{"formula": "h-BN", "sg": "P63/mmc, hexagonal", "case": "boron–oxygen complex (B_N–O_N), at the measured lattice, charge 0, spin 1/2, about C1 symmetry, nucleus: N with 3 B at 1.44 to 1.45 Å, 3.27 Å from the atom with the most spin, the higher in isotropic coupling's size of 2 such", "xc": "PBEsol on HSE06 geometries", "¹⁴N isotropic hyperfine coupling constant [MHz]": 3.62, "axial part b of the ¹⁴N hyperfine interaction (A∥ = a_iso + 2b) [MHz]": 1.01, "¹⁴N quadrupole coupling constant e²qQ/h [MHz]": 0.14, "Voronoi spin population of the atom [electrons]": 0.021}
{"formula": "alpha-GaN", "case": "cadmium–zinc complex (Cd_Ga–Zn_Ga), charge -1, spin 1/2, about C1 symmetry, nucleus: N with 2 Ga at 1.91 to 1.92 Å, 1 Zn at 2.01 Å and 1 Cd at 2.22 Å, with the most spin", "xc": "r²SCAN on HSE06 geometries", "remark": "in a test radical the isotropic part was over 25% off the all-electron value", "¹⁴N isotropic hyperfine coupling constant [MHz]": 33.8, "axial part b of the ¹⁴N hyperfine interaction (A∥ = a_iso + 2b) [MHz]": 23.8}
{"formula": "wurtzite AlN", "sg": "P63mc, hexagonal", "case": "hafnium–titanium complex (Hf_Al–Ti_Al), charge +1, spin 1/2, about Cs symmetry, nucleus: N with 3 Al at 1.88 to 1.93 Å, 1 Ti at 2.04 Å and 1 Hf at 2.90 Å, 2.04 Å from the atom with the most spin", "xc": "HSE06", "¹⁴N isotropic hyperfine coupling constant [MHz]": -2.44, "axial part b of the ¹⁴N hyperfine interaction (A∥ = a_iso + 2b) [MHz]": 1.90, "¹⁴N quadrupole coupling constant e²qQ/h [MHz]": -0.70, "asymmetry of the EFG tensor": 0.17, "Voronoi spin population of the atom [electrons]": 0.040, "s-orbital spin population in the atom's PAW sphere [electrons]": -0.001}
{"formula": "β-Si3N4", "sg": "P63/m", "case": "Pd on Si's site, charge -1, spin 3/2, about Cs symmetry, nucleus: N with 2 Si at 1.68 Å and 1 Pd at 2.03 Å, 2.03 Å from the atom with the most spin", "xc": "HSE06", "remark": "the ground state is unsure", "¹⁴N isotropic hyperfine coupling constant [MHz]": 19.1, "axial part b of the ¹⁴N hyperfine interaction (A∥ = a_iso + 2b) [MHz]": 2.62, "¹⁴N quadrupole coupling constant e²qQ/h [MHz]": -2.13, "asymmetry of the EFG tensor": 0.38, "Voronoi spin population of the atom [electrons]": 0.258, "s-orbital spin population in the atom's PAW sphere [electrons]": 0.022}